Computed values

With harmonic transition-state theory on RPBE//rev-vdW-DF2, we obtain for the reaction Ir(acac)3* → Ir(CH3C(O)CC(CH3)O)(acac)2* + H* on Ir(111) precovered with 15.5 Si per nm² (1.61 nm² cell, acac: acetylacetonate) (remark: an adsorbed state may be short-lived) a log10 of the backward rate constant in site⁻¹ s⁻¹ at 300 °C and unit coverages of 0.9.

With r2SCAN+rVV10, we obtain for the fcc Ir(111) / one sheet of 2H-MoS2 / fcc Ir(111) junction (listed from the bottom up, matched at 4:3:4 surface cells, strained by up to 0.7%, each crystal's close-packed rows turned from the last one's by 30° then 30°, the two leads aligned, taking the sheet's zigzag rows) (remark: an idealized interface) an interlayer spacing (between the 2H-MoS2 and the upper Ir) of 2.28 Å, a shortest S-Ir distance (between the 2H-MoS2 and the upper Ir) of 2.36 Å and a shortest Mo-Ir distance (between the 2H-MoS2 and the upper Ir) of 3.87 Å.

Calculations on the gas-phase reaction MnCp(CO)2(PH3) → MnCp(CO)(PH3) + CO with a collision-limit estimate on r2SCAN-D4//PBE0-D3(BJ) (remark: not checked against measurements) yield an upper-limit estimate of log10(k_∞ / s⁻¹) at T = 200 °C of -6.6, an upper-limit estimate of log10(k_∞ / s⁻¹) at T = 300 °C of -2.2 and an upper-limit estimate of log10(k_∞ / s⁻¹) at T = 400 °C of 1.0.

Calculations on the etch step (*Si)2(*SiF)Si• + HBr(g) → (*Si)2(*SiF)SiBr + H(g) (the dangling bond taking Br from HBr) on Si(100)(2×1)-F, one F atop each dimer atom (A = 1.18 nm² per surface cell) with r2SCAN+rVV10 yield a zero-point energy contribution to the activation energy from the adsorbed state of -0.15 eV, a zero-point energy correction to the transition-state energy, relative to the separated reactants of -0.12 eV, a zero-point correction to the adsorption energy before reaction of 0.04 eV and a zero-point correction to ΔE_r, non-interacting reactants to non-interacting products of -0.13 eV.

With transition-state theory on rev-vdW-DF2//r2SCAN+rVV10, we obtain for bis(ethylcyclopentadienyl)ruthenium adsorbed on a full inhibitor layer of acetylacetone (enol) (bound by Hacac → C5H7O2* + H*; 0.7 per nm²) on amorphous SiO2 surface bearing 4.1 OH groups per nm² (slab cell with a surface area of 1.45 nm²) (remark: not checked against measurements; one patch of a glass that a learned potential made; the slab has a lower form; with estimated vibrations) an Arrhenius activation energy for molecular desorption (250 °C) of 0.86 eV, a base-10 logarithm of the rate constant for desorption of the intact molecule in s⁻¹ at 150 °C of 7.9, a base-10 logarithm of the rate constant for desorption of the intact molecule in s⁻¹ at 250 °C of 9.9 and a base-10 logarithm of the rate constant for desorption of the intact molecule in s⁻¹ at 350 °C of 11.3.

Calculations on Al-site C in monoclinic ScAl7N8 [Cm, monoclinic] (atomically ordered alloy, substitution at the 2a Wyckoff site, 4 neighbouring N atoms, average site–N distance 1.91 Å) with HSE (remark: a charge may not be stable; this method missed its lab check) yield a minimum stable charge q_min of -3 e.

Calculations on an α-In2Se3-type Ga2S3 monolayer (+1% isotropic in-plane strain, all dipoles reversed in unison, cell fixed along the path) with r2SCAN+rVV10 (remark: not checked against measurements) yield a switching barrier of 72.99 meV per 5-atom cell.

Calculations on a Zn atom (bonded to 5 O; to 4 O without the defect; 3.31 Å from the defect) at an O vacancy (charge +2; the missing O was bonded to 1 In and 3 Zn; nearest metals Zn at 2.0 Å, Zn at 2.2 Å, In at 2.4 Å, Zn at 2.7 Å and Zn at 3.3 Å) in amorphous In-Zn oxide (In:Zn = 1:2) with r²SCAN (remark: not checked against measurements; a learned potential made the glass; includes a lasting rearrangement of the glass; without the cell's charged background, about 0.2 eV higher per unit of positive charge; with the core hole its sign may differ) yield a Zn 1s binding energy shift in the initial-state approximation, relative to the Zn mean in the pristine film of -0.32 eV and a ΔE_B(Zn 1s, initial state) with respect to the same site in the defect-free cell of -0.17 eV.

With ωB97X-D3(BJ), we obtain for gaseous WCl2⁻ (quartet, anion of: tungsten dichloride) (remark: a ground state's spin is unsure) a zero-point energy of 0.049 eV.

Calculations on Al-site Sb in monoclinic YAl3N4 [Cm, monoclinic] (ordered alloy structure, 2a position with 4 bonds to N averaging 1.96 Å in the host, growth conditions minimizing the defect formation energy, μ − μ(element) = 0 eV for Sb and -2.23 eV for Al) with r2SCAN with HSE06 band edges (remark: the host itself is unstable; the chemical potentials are unsure; not checked against measurements) yield an E_f(q = +2, E_F = E_VBM) of -1.32 eV, an E_f(q = +1, E_F = E_VBM) of 0.56 eV, an E_f(q = 0, E_F = E_VBM) of 2.47 eV, an E_f(q = -1, E_F = E_VBM) of 5.38 eV, an E_f(q = -2, E_F = E_VBM) of 8.22 eV and a formation energy (E_F = E_g/2) of 2.39 eV.

With LDA, we obtain for wurtzite ZnO with Sc on 4.17% of the cation sites and compensating vacancies on 2.08% of the cation sites (stress-free, one quasi-random Zn45Sc2O48 cell) (remark: not checked against measurements) an open-circuit longitudinal sound velocity along the c axis of 5.87 km s⁻¹.

Calculations on a complex of H at an interstitial site and O-site S in monoclinic gallium oxide (O site (3 × Ga, 1.84–1.94 Å), q = +1) with r²SCAN (remark: such values missed their lab check) yield an initial-state O 1s core-level binding energy shift relative to the pristine crystal for an atom 3.5 Å from the defect center of 0.19 eV and an initial-state O 1s core-level binding energy shift relative to the pristine crystal for an atom 3.8 Å from the defect center of 0.50 eV.

Calculations on a free pair of neutral copper and tin atoms (classical trajectories on the repulsive branch of the lowest potential curve found, at the stated c.m. energy) with scalar-relativistic ωB97M-V (remark: not checked against measurements) yield a diffusion cross section at 100 eV of 4.36 Å², a diffusion cross section at 300 eV of 2.81 Å², a diffusion cross section at 1000 eV of 1.52 Å² and a diffusion cross section at 3000 eV of 0.811 Å².

With HSE06-D3(BJ)//r2SCAN+rVV10, we obtain for the reaction In (adatom) + Sb (top layer) → In (top layer) + Sb (adatom) (an adatom's exchange into the top layer) on clean Si(001)-2×1, with its top layer of Sb (2.36 nm² cell) (remark: not checked against measurements; its electronic state is in doubt) an activation barrier of 1.30 eV and a reverse barrier height with respect to an intermediate of 0.50 eV.

Calculations on the product adduct in the gas-phase ligand-exchange reaction of ZrF4 with AlH3 to give ZrHF3 and AlH2F (spin multiplicity 1) with PBE0-D3(BJ)//ωB97X-D3(BJ) (remark: not checked against measurements) yield a relative enthalpy at 298 K (vs. separated reactants) of -99.2 kJ mol⁻¹.

With r2SCAN-D4/SMD//B3LYP-D4 with 12 explicit outer waters, we obtain for the aqueous equilibrium [Ru(C2H4NO2)(H2O)4]²⁺ + C2H4NO2⁻ ⇌ [Ru(C2H4NO2)2(H2O)2]⁺ + 2 H2O (ligand, in any protonation state: glycinate) (remark: the same calculation in ωB97M-V/SMD missed its lab check; the method's mean absolute error on like measurements is 1.9 log units) a log stability constant (log₁₀ K) at 25 °C of 14.4.

Calculations on the reaction MoCl5 → MoCl4* + Cl* at a full inhibitor layer of acetone (bound by acetone → C3H5O* + ½ H2; 4.6 per nm²) on bare molybdenum(110) (slab cell with a surface area of 1.54 nm²) with rev-vdW-DF2//r2SCAN+rVV10 (remark: not checked against measurements; from a constrained structure, not a true saddle; the inhibitors move aside, over an unknown barrier) yield an E_TS relative to the separated reactants of -0.91 eV.

With r2SCAN+rVV10, we obtain for a (110)-stacked superlattice of perovskite-structured SrTiO3 and BaTiO3 (1 and 1 cation planes in turn, stress-free, space group Pm, pseudocubic axes a ≤ b) (remark: not checked against measurements; omits the quantum motion that keeps real SrTiO3 non-polar) a mean Ti polar displacement ⟨u_a⟩ of 0.089 Å, an average Ti polar off-centering along b of 0.089 Å and a mean polar off-centring of titanium along the c axis of 0.039 Å.

Calculations on the reaction Co(CH2CHCH2)(CO)3(g) → Co(s) + 1/2 C2H4(g) + C2H2(g) + 3 CO(g) + 1/2 H2(g) with ωB97M(2) with measured sublimation enthalpies (remark: the same calculation in ωB97M-V missed its lab check) yield a ΔH_rxn(298 K) of 5.85 eV.

Calculations on H on As's site in zinc-blende AlAs [F-43m] (charge +2, H relaxed off the site, no free-carrier scattering, 1e20 defects/cm³) with PBEsol (partly with r2SCAN force constants) + T-matrix and Boltzmann transport (remark: the same calculation in r2SCAN missed its lab check on dopants that give free carriers; the defect's scattering is probably a little low) yield an average rate of phonon scattering by defects at 0.5 THz from bond-stiffness changes alone of 0.15 ns⁻¹, an average rate of phonon scattering by defects at 1 THz from bond-stiffness changes alone of 3.5 ns⁻¹, an average rate of phonon scattering by defects at 1.5 THz from bond-stiffness changes alone of 74 ns⁻¹, an average rate of phonon scattering by defects at 2 THz from bond-stiffness changes alone of 130 ns⁻¹, an average rate of phonon scattering by defects at 3 THz from bond-stiffness changes alone of 98 ns⁻¹ and an average rate of phonon scattering by defects at 4 THz from bond-stiffness changes alone of 99 ns⁻¹.

Calculations on the reaction CO* → C* + O* on Pt(111) with harmonic transition-state theory on RPBE//rev-vdW-DF2 yield a lg(k_fwd/s⁻¹) at 200 °C of -28.3, a lg(k_fwd/s⁻¹) at 300 °C of -21.2, a lg(k_fwd/s⁻¹) at 400 °C of -16.2, a log10 of the backward rate constant in site⁻¹ s⁻¹ at 300 °C and unit coverages of -1.7 and a log10 of the reactive sticking coefficient at 300 °C of -25.4.

With HSE06 on r2SCAN geometries, we obtain for an In atom (bonded to 5 O; to 6 O without the defect; 3.61 Å from the defect) at interstitial H (charge -1; as a hydroxyl; nearest metals Ga at 2.3 Å, Ga at 2.8 Å, In at 3.3 Å, In at 3.3 Å and In at 3.6 Å) in a-InGaZnO4 (cooling rate 270 K/ps) (remark: such values missed their lab check, which had only other elements; a learned potential made the glass; metals trap two of the electrons, and in HSE06 such forms are almost never as stable as charge +1) a QCC C_Q for In-115 of 239 MHz.

With ωB97M-V//ωB97X-D3(BJ), we obtain for gaseous HfH2F⁺ (cation of: fluorodihydridohafnium) a spin degeneracy of the electronic ground state of 1.

Calculations on the reaction PCl3 → PCl2* + Cl* on amorphous HfO2 surface bearing 6.7 OH groups per nm² (slab cell with a surface area of 1.19 nm²) with rev-vdW-DF2//r2SCAN+rVV10 (remark: r2SCAN+rVV10 missed its lab check on barriers; an unconfirmed saddle; one patch of a glass that a learned potential made; other bonds change too) yield an energy barrier with respect to the adsorbed state of 0.36 eV and an E_TS relative to the separated reactants of -0.32 eV.

Calculations on the reaction N-H* + SiMe3(NHSiMe3) → N-SiMe3* + SiMe3(NH2) (SiMe3(NHSiMe3) = hexamethyldisilazane) on amorphous Si3N4 with 4.3×10¹⁴ cm⁻² NH2 and 4.3×10¹⁴ cm⁻² NH (slab cell with a surface area of 1.16 nm²) with r2SCAN+rVV10 (remark: this method missed its lab check on barriers; its edge-sharing tetrahedra may be unusually reactive; one patch of a glass that a learned potential made; the slab has a lower form) yield an energy barrier with respect to the adsorbed state of 1.75 eV and an E_TS relative to the separated reactants of 0.94 eV.

With rev-vdW-DF2, we obtain for AlH3 on Rh(111) (remark: this method missed its lab check) an adsorption energy E_ads (negative = bound) of -3.74 eV and an E_f relative to Al(s) and H2(g) of -2.36 eV.

Calculations on a complex of O-site N and O-site N in ZnO (zinc oxide) (charge +1, spin 1/2, about C1 symmetry, nucleus: Zn with 3 O at 1.92 to 1.93 Å and 1 N at 2.16 Å, 2.16 Å from the atom with the most spin) with HSE (remark: this charge is never the stable one; the isotropic part lacks core polarization) yield a principal component of A(⁶⁷Zn) with the smallest absolute value of 8.85 MHz, a ⁶⁷Zn principal hyperfine coupling constant (intermediate in magnitude) of 9.85 MHz and a principal component of A(⁶⁷Zn) with the largest absolute value of 15.2 MHz.

Calculations on SiCl2I2* → SiClI2* + Cl* on the Si-terminated NbSi2(10-12) surface with RPBE//rev-vdW-DF2 (remark: not checked against measurements) yield a reaction energy with each species adsorbed separately of -1.05 eV.

With ωB97X-D3(BJ), we obtain for gaseous GaMe(O2CH)⁻ (singlet, anion of: (formato)(methyl)gallium) a stockholder (Hirshfeld) charge on Ga of -0.06 e, a q_Hirshfeld(CH₃) of -0.36 e and a Hirshfeld charge on the formato ligand of -0.58 e.

With GGA-PBEsol, we obtain for monolayer GeSe in the SnS structure (under +4% uniaxial strain along the zigzag direction, armchair lattice constant fixed, relaxed from a polar initial structure) (remark: not checked against measurements; another form is lower than the polar one) an absolute VBM position (referenced to the vacuum above) of -4.719 eV and an energy of the conduction band bottom with the top-side vacuum level set to zero of -3.714 eV.

With r2SCAN+rVV10, we obtain for the reaction O(surface) + 1/2 S2(g) → S(surface) + 1/2 O2(g) on initially bare anatase TiO2(101), after replacing 5.2 O per nm² by S (A = 1.16 nm² per surface cell) (remark: not checked against measurements) an average ΔE of reaction over the coverage range from zero to the present coverage of 1.89 eV.

With GGA-PBEsol, we obtain for a single C atom adsorbed on Ru(0001) (remark: not checked against measurements) an E_ads (vs. isolated atom, negative = bound) of -8.269 eV.